| Compound | Case | Theory | Remark | Binding energy (positive if bound) relative to interstitial F 5.2 Å into the amorphous Al2O3 (Fermi level at the VBM of bixbyite In2O3) [eV] | Binding energy (positive if bound) relative to interstitial F 5.2 Å into the amorphous Al2O3 (Fermi level at mid-gap of bixbyite In2O3) [eV] | Binding energy (positive if bound) relative to interstitial F 5.2 Å into the amorphous Al2O3 (Fermi level at the CBM of bixbyite In2O3) [eV] |
|---|---|---|---|---|---|---|
| an O vacancy with added F near the interface of amorphous Al2O3 on bixbyite In2O3(001) | 0.0 Å into the amorphous Al2O3 from interface 2 | DFT-r2SCAN | one site in one model; includes a wider rearrangement of the stack; a lower structure may be missing; not checked against measurements | 2.55 | 2.55 | 2.55 |